Computed values

1. ordered Ge$_{1.5}$Si$_{0.5}$C [P3m1, no. 156]: GFN1-xTB (tight binding) lowest zone-center optical phonon frequency (negative if imaginary) -475.6 cm^-1